DFT results

the gas-phase dissociative ionization e⁻ + PtMe2 → PtMe⁺ + CH3 + 2 e⁻ by B2GP-PLYP-D3(BJ)//ωB97X-D3(BJ) (remark: not checked against measurements; lacks the spin-orbit correction) -> thermochemical threshold energy at 0 K 11.91 eV
glassy Ga₂O₃, Ga atom (bonded to 5 O; 3.81 Å from the defect) at interstitial H (charge -1; as H on metal; nearest metals Ga at 1.6 Å, Ga at 2.3 Å, Ga at 2.6 Å, Ga at 2.7 Å and Ga at 3.1 Å) by LAK on r2SCAN geometries (remark: such values missed their lab check; a learned potential made the glass; usually not the lowest form at this charge; includes a lasting rearrangement of the glass) -> quadrupole coupling C_Q of ⁷¹Ga -18.5 MHz
NaPd3O4 (Pm-3n), r2SCAN structure by LAK + Boltzmann transport with a constant relaxation time (remark: the same calculation in r2SCAN missed its lab check on Hall coefficients for a constant mean free path) -> ordinary weak-field Hall coefficient at 295 K (negative if electron-like) 2.82 ×10⁻¹⁰ m³/C
amorphous InGaZnO₄ with a low mass density of 4.75 g cm⁻³, O atom (bonded to 2 In and 1 Ga; 3.14 Å from the defect) at interstitial H (charge -1; as a hydroxyl; nearest metals Ga at 2.6 Å, In at 2.9 Å, In at 3.0 Å, Ga at 3.8 Å and Zn at 3.8 Å) by HSE06 on r2SCAN geometries (remark: such values missed their lab check; a learned potential made the glass; metals trap two of the electrons, and in HSE06 such forms are almost never as stable as charge +1) -> quadrupole coupling C_Q of ¹⁷O 5.98 MHz
hexagonal La2O3 (P-3m1), Mn on La's site, net spin 2 μB at charge +4 and 1 μB at charge +3 by r²SCAN (remark: the spin is unsure; may be a broken-symmetry spin state; one charge would lose its carrier to a band; such values missed their lab check) -> effective phonon energy (charge +4, along the +4/+3 configuration coordinate) 13 meV, relaxation energy (charge +3, from the geometry of charge +4) 0.65 eV, Huang Rhys factor (charge +3, from the geometry of charge +4) 25, effective phonon energy (charge +3, along the +4/+3 configuration coordinate) 17 meV, emission width at 0 K (electron capture at charge +4) 0.38 eV
the gas-phase reaction Se(OSiMe3)2 → Se(OSiMe3) + OSiMe3 by r2SCAN-D4//PBE0-D3(BJ) (remark: not checked against measurements) -> bond dissociation enthalpy at 298 K 279.4 kJ/mol
copper (Fm3̄m), N adatom on the (111) surface, unreconstructed vicinal (332), close-packed B-type steps (triangular microfacet), terrace width 11.7 Å, one N per 7.6 Å of step length, N at a step site bound to 1 step-edge, 1 terrace and 2 step-foot Cu by r2SCAN+rVV10 on rescaled PBEsol geometries (remark: not checked against measurements) -> energy relative to its best terrace site -0.18 eV
amorphous HfO2 with 6.7 OH per nm², methoxytrimethylsilane adsorbed, 1.19 nm² cell by transition-state theory on r2SCAN+rVV10 (remark: not checked against measurements; one patch of a glass that a learned potential made) -> Arrhenius activation energy of molecular desorption (250 °C) 1.16 eV, log10 of the prefactor of molecular desorption in s⁻¹ (250 °C) 18.8, log10 of the rate constant of molecular desorption in s⁻¹ (150 °C) 4.9, log10 of the rate constant of molecular desorption in s⁻¹ (250 °C) 7.6, log10 of the rate constant of molecular desorption in s⁻¹ (350 °C) 9.4, log10 of the rate constant of molecular desorption in s⁻¹ (450 °C) 10.6
Pt(111) with adsorbed HCHO by r2SCAN+rVV10//rev-vdW-DF2 (remark: the same calculation in rev-vdW-DF2 missed its lab check) -> adsorption energy (negative if bound) -1.04 eV, formation energy (against CH4(g), H2O(g) and H2(g)) 1.57 eV
wurtzite AlN with Lu on 8.33% of the cation sites, (0001) film at -2% biaxial strain, one quasi-random Al44Lu4N48 cell, single domain by r2SCAN+rVV10 (remark: not checked against measurements) -> elastic constant C11 399 GPa, elastic constant C12 167 GPa, elastic constant C13 123 GPa, elastic constant C33 382 GPa, elastic constant C44 102 GPa
cyclo[CH₂CH₂CH₂CH₂CH₂CH₂CH₂CH]* + * → cyclo[CH₂CH₂CH₂CH₂CH₂CH₂CHCH]* + H* over Ir(111) by optB88-vdW//rev-vdW-DF2 (remark: not checked against measurements) -> reaction energy (each species adsorbed separately) -0.37 eV
gas-phase reaction Nb(OMe)5 → Nb(OMe)4 + OMe by a collision-limit estimate on ωB97M(2)//PBE0-D3(BJ) (remark: not checked against measurements) -> log10 of an upper bound on the high-pressure rate constant in s⁻¹ (200 °C) -23.0, log10 of an upper bound on the high-pressure rate constant in s⁻¹ (300 °C) -15.7, log10 of an upper bound on the high-pressure rate constant in s⁻¹ (400 °C) -10.6
GaEt3 adsorbed on bare Co(0001), coverage 1.19 per nm², reacted: split into GaC4H10 (on Co) and C2H5 (on Co), 1 Ga-C bond opened by vdW-DF2 (remark: the same calculation in r2SCAN+rVV10 missed its lab check; other products may be lower) -> reactive adsorption energy from the gas (negative if exothermic) -0.97 eV
Al_5 adsorbed on the (2×2) O(hcp)/Ru(0001) surface at 0.25 ML O coverage, lowest in energy among the heaped or upright isomers by r2SCAN+rVV10 (remark: the slab's magnetism may be an artefact) -> shortest Al-Al distance within the cluster 2.55 Å, shortest distance to a surface O atom 1.81 Å, net Bader charge on the cluster 4.51 e, net Hirshfeld spin moment on the cluster 0.4 μB, adhesion energy against the free cluster frozen in this shape (positive if bound) 12.26 eV
bixbyite indium oxide (Ia3̄), C_O-Hᵢ pair, charge -1, C1 symmetry, local vibrational mode: the 2nd highest of 4, a bend or wag of H across its bond to C by HSE06 at r2SCAN's lattice -> harmonic wavenumber 909 cm-1
the reaction CH3CC* → CH2CC* + H* on Mo(110) by harmonic transition-state theory on optB88-vdW//rev-vdW-DF2 (remark: the same calculation in rev-vdW-DF2 missed its lab check on barriers) -> log10 of the forward rate constant in s⁻¹ (200 °C) 6.0, log10 of the forward rate constant in s⁻¹ (300 °C) 7.2, log10 of the forward rate constant in s⁻¹ (400 °C) 8.0, log10 of the backward rate constant in s⁻¹ (300 °C, per site at unit coverages) 7.9
ZrCl₄ adsorption on GaN(0001) covered by OH on 0.75 and H₂O on 0.25 of the top Ga atoms, coverage 0.95 per nm², reacted: split into ZrCl3 (on O) and Cl (on Ga), 1 Zr-Cl bond opened by rev-vdW-DF2//r2SCAN+rVV10 (remark: not checked against measurements; the slab has an unscreened polarization field; the surface is metastable, as it has a lower form; other products may be lower) -> reactive adsorption energy from the gas (negative if exothermic) -2.37 eV
AlMe2Cl adsorbed on amorphous SiO2 with 4.1 Si-CH3 per nm², molecular adsorbate, areal density 0.69 nm⁻² by RPA+rSE@PBEsol//r2SCAN+rVV10 (remark: not checked against measurements; one small patch, and a learned potential made the glass; counts from the monomer, though the vapour can be largely dimers) -> adsorption energy (negative if bound) -0.94 eV
a-Al₂O₃ slab with 7.2 surface OH per nm², reaction O-[C4H12NSi]* + Ru(EtCp)2 → O-Ru(EtCp)* + [C4H12NSi]EtCp (Ru(EtCp)2 = bis(ethylcyclopentadienyl)ruthenium) at a full inhibitor layer of bis(dimethylamino)dimethylsilane (bound by SiMe2(NMe2)2 + H* → SiC4H12N* + C2H7N; 1.8 per nm²), less one molecule per cell,, 1.11 nm² supercell, gas pressure 10 Pa by transition-state theory on rev-vdW-DF2//r2SCAN+rVV10 (remark: not checked against measurements; a higher saddle may lie on the way; from a constrained structure, not a true saddle; one patch of a glass that a learned potential made; the slab has a lower form; with estimated vibrations) -> log10 of the net rate per site in s⁻¹, ignoring competing reactions (150 °C) -39.4, log10 of the net rate per site in s⁻¹, ignoring competing reactions (250 °C) -32.0, log10 of the net rate per site in s⁻¹, ignoring competing reactions (350 °C) -27.2
the (30-31) twin boundary in WC-type MoP by PBEsol + Landauer transport (remark: the same calculation in r2SCAN missed its lab check on pure metals' clean boundaries) -> specific resistance 2.80 fΩ m², mean electron reflection probability 64.0 %, Landauer conductance per area 0.2286 ×10¹⁵ S/m²
In-Ga-Zn oxide (amorphous, 1:3:2 metal atomic ratio), O atom (bonded to 1 In, 2 Ga and 1 Zn; 3.02 Å from the defect) at an O vacancy (charge +2; the missing O was bonded to 1 In and 2 Ga; nearest metals Ga at 2.2 Å, In at 2.6 Å, Ga at 3.0 Å, Zn at 3.4 Å and In at 3.5 Å) by HSE06 on r2SCAN geometries (remark: such values missed their lab check; a learned potential made the glass; includes a lasting rearrangement of the glass) -> quadrupole coupling C_Q of ¹⁷O -2.87 MHz
ionizing electron–AlCl₃(NH₃) collision in the gas phase that yields the AlCl₃ cation, a neutral NH₃ fragment and 2 free electrons by ωB97M-V//ωB97X-D3(BJ) (remark: not checked against measurements) -> thermochemical threshold energy at 0 K 12.95 eV
anatase cell of 16 TiO₂ units with 1 Ba and 2 Ta occupying Ti positions, lowest-energy configuration found, zero stress, space group P1 by r2SCAN+rVV10 (remark: not checked against measurements) -> shortest lattice constant 3.786 Å, middle lattice constant 3.804 Å, longest lattice constant 10.204 Å, volume per formula unit 36.72 Å³, largest displacement from an ideal site 0.90 Å
bare (100) face of TiN, reaction H2 → H* + H* (on the surface's metal atoms), 1.16 nm² surface unit cell by RPBE//r2SCAN+rVV10 (remark: r2SCAN+rVV10 missed its lab check on barriers; its electronic state is in doubt) -> activation barrier (from the adsorbed state) 1.30 eV
gaseous ZnCl(hmds), name: (bis(trimethylsilyl)amido)chlorozinc by B2GP-PLYP-D3(BJ)//ωB97X-D3(BJ) (remark: not checked against measurements) -> vertical ionization energy 8.82 eV, adiabatic ionization energy 8.36 eV, adiabatic electron affinity 0.69 eV, anion vertical detachment energy 2.11 eV
SiCl₂I₂* on the Ni-terminated δ-Ni₂Si(100) surface (axes b < a < c) by rev-vdW-DF2 (remark: some starts fell apart, so it may be short-lived) -> shortest bond from adsorbate I to surface Ni 2.51 Å, longest Cl-Si bond length within the adsorbate 2.06 Å, Si-I bond length within the adsorbate 2.51 Å
MgNi₆Si₆ (P6/mmm), r2SCAN-optimized geometry by HSE06 + Boltzmann transport with a constant relaxation time (remark: the same calculation in r2SCAN missed its lab check on Hall coefficients for a constant mean free path; a component's sign depends on the scattering that is assumed; so anisotropic that a polycrystal's value can lie far from the mean) -> ordinary weak-field Hall coefficient at 295 K (negative if electron-like) (field along a) -1.18 ×10⁻¹⁰ m³/C, ordinary weak-field Hall coefficient at 295 K (negative if electron-like) (field along c) -0.426 ×10⁻¹⁰ m³/C, ordinary weak-field Hall coefficient at 295 K (negative if electron-like) (averaged over directions) -0.925 ×10⁻¹⁰ m³/C
gas-phase reaction BiCl2(NEtMe) → BiCl2 + NEtMe by a collision-limit estimate on ωB97M(2)//PBE0-D3(BJ) (remark: not checked against measurements) -> log10 of an upper bound on the high-pressure rate constant in s⁻¹ (200 °C) -2.0, log10 of an upper bound on the high-pressure rate constant in s⁻¹ (300 °C) 1.8, log10 of an upper bound on the high-pressure rate constant in s⁻¹ (400 °C) 4.4
the gas-phase reaction Ti(NMe2)4 → Ti(NMe2)3 + NMe2 by a collision-limit estimate on r2SCAN-D4//PBE0-D3(BJ) (remark: not checked against measurements) -> log10 of an upper bound on the high-pressure rate constant in s⁻¹ (200 °C) -15.9, log10 of an upper bound on the high-pressure rate constant in s⁻¹ (300 °C) -9.7, log10 of an upper bound on the high-pressure rate constant in s⁻¹ (400 °C) -5.3
gaseous AlH(NMe2)2, name: bis(dimethylamido)hydridoaluminium by CCSD(T)//ωB97X-D3(BJ) (remark: not checked against measurements; the ion is at best metastable) -> adiabatic electron affinity -0.19 eV, anion vertical detachment energy 0.77 eV
gas-phase dissociation GeH3(OSiMe3)⁻ → GeH3⁻ + OSiMe3 by ωB97M-V//ωB97X-D3(BJ) (remark: not checked against measurements; the ion is at best metastable) -> dissociation energy at 0 K 2.26 eV
the reaction Rh(CH2CHCH2)2(CH2CHCH)* → Rh(CH2CHCH2)2* + CH2CHCH* on Al/Rh-terminated RhAl(110) by rev-vdW-DF2 (remark: this method puts whole depositions too far uphill) -> reaction energy (each species adsorbed separately) -0.23 eV